First-principles data

Compound	System	Functional	Remark	O K-edge absorption onset shift relative to the same atom without the defect [eV]	Shift of the intensity-weighted mean energy of the O K-edge absorption vs. the same atom with the defect absent [eV]
amorphous In-Ga-Zn oxide (In:Ga:Zn = 2:1:3)	O atom (neighbours Zn at 1.94 Å (which has 4 O), Ga at 2.01 Å (5 O), Zn at 2.12 Å (4 O), In at 2.33 Å (6 O); 3.14 Å from the defect) at an O vacancy (charge +2; the missing O was bonded to 2 Ga and 2 Zn; nearest metals Ga at 1.9 Å, Zn at 2.4 Å, Ga at 2.4 Å, Zn at 2.5 Å and Zn at 3.6 Å)	r2SCAN with a full core hole	such values missed their lab check; a learned potential made the glass; includes a lasting rearrangement of the glass	0.09	-0.22
low-density amorphous structure of InGaZnO4 at 5.24 grams per cubic centimetre	O atom (neighbours Ga at 2.05 Å (which has 5 O), In at 2.16 Å (5 O), In at 2.21 Å (4 O), In at 2.23 Å (5 O); 2.44 Å from the defect) at an O vacancy (charge 0; the missing O was bonded to 2 In and 1 Ga; nearest metals In at 2.4 Å, In at 2.5 Å, Ga at 3.1 Å, Ga at 3.4 Å and In at 3.5 Å)	r2SCAN with half a core hole	such values missed their lab check; a learned potential made the glass	-0.28	-0.19
amorphous In-Ga-O with In:Ga = 1:2	O atom (neighbours Ga at 1.80 Å (which has 4 O), Ga at 1.87 Å (5 O), In at 2.19 Å (6 O); 2.49 Å from the defect) at an O vacancy (charge +2; the missing O was bonded to 2 In and 2 Ga; nearest metals In at 2.1 Å, Ga at 2.4 Å, Ga at 2.5 Å, In at 2.5 Å and Ga at 3.6 Å)	r2SCAN with half a core hole	such values missed their lab check; a learned potential made the glass	-0.17	-0.46
amorphous Ga-Zn-O with Ga:Zn = 5:1	O atom (neighbours Ga at 1.91 Å (which has 4 O), Zn at 2.03 Å (4 O), Ga at 2.13 Å (5 O), Ga at 2.21 Å (5 O); 3.1 Å from the defect) at an O vacancy (charge +2; the missing O was bonded to 2 Ga and 1 Zn; nearest metals Zn at 2.2 Å, Ga at 2.4 Å, Ga at 2.9 Å, Zn at 3.3 Å and Ga at 3.3 Å)	LAK with a full core hole on r2SCAN geometries	such values missed their lab check; a learned potential made the glass; includes a lasting rearrangement of the glass	-0.16	-0.24
amorphous In-Zn-O with In:Zn = 5:1	O atom (neighbours In at 2.11 Å (which has 5 O), In at 2.13 Å (6 O), In at 2.30 Å (5 O), In at 2.38 Å (6 O); 1.7 Å from the defect) at an O vacancy (charge +2; the missing O was bonded to 3 In; nearest metals In at 2.0 Å, In at 2.3 Å, In at 2.7 Å, In at 3.2 Å and In at 3.3 Å)	LAK with a full core hole on r2SCAN geometries	such values missed their lab check; a learned potential made the glass	0.07	-0.79
amorphous Ga-Zn-O with Ga:Zn = 1:5	O atom (neighbours Ga at 1.91 Å (which has 4 O), Zn at 1.92 Å (4 O), Zn at 1.97 Å (3 O), Zn at 2.06 Å (3 O); 2.77 Å from the defect) at an O vacancy (charge 0; the missing O was bonded to 4 Zn; nearest metals Zn at 1.6 Å, Zn at 1.7 Å, Zn at 1.7 Å, Zn at 1.9 Å and Zn at 3.7 Å)	r2SCAN with half a core hole	such values missed their lab check; a learned potential made the glass	-0.92	-0.15
amorphous In-Zn-O with In:Zn = 1:3	O atom (of a hydroxyl; neighbours Zn at 2.06 Å (which has 4 O), In at 2.16 Å (5 O), In at 2.30 Å (6 O); H at 1.019 Å; 1.02 Å from the defect) at interstitial H (charge +1; as a hydroxyl; nearest metals Zn at 2.3 Å, Zn at 2.4 Å, In at 2.6 Å, In at 2.8 Å and In at 2.9 Å)	LAK with a full core hole on r2SCAN geometries	such values missed their lab check; a learned potential made the glass	1.78	1.30
amorphous indium gallium zinc oxide with an atomic ratio of In:Ga:Zn = 1:1:4	O atom (of a hydroxyl; neighbours Zn at 2.03 Å (which has 4 O), Zn at 2.12 Å (5 O), In at 2.14 Å (5 O); H at 0.995 Å; 1.0 Å from the defect) at interstitial H (charge +1; as a hydroxyl; nearest metals Zn at 2.4 Å, Zn at 2.4 Å, Zn at 2.4 Å, Zn at 2.6 Å and In at 2.7 Å)	LAK with a full core hole on r2SCAN geometries	such values missed their lab check; a learned potential made the glass; includes a lasting rearrangement of the glass	1.68	1.17
amorphous In-Zn-O with In:Zn = 2:1	O atom (neighbours Zn at 1.93 Å (which has 4 O), Zn at 2.07 Å (3 O), In at 2.16 Å (6 O), In at 2.41 Å (6 O); 3.54 Å from the defect) at an O vacancy (charge 0; the missing O was bonded to 1 In and 2 Zn; nearest metals Zn at 1.7 Å, In at 1.8 Å, Zn at 2.4 Å, In at 3.5 Å and In at 3.5 Å)	LAK with a full core hole on r2SCAN geometries	such values missed their lab check; a learned potential made the glass; includes a lasting rearrangement of the glass	0.48	0.01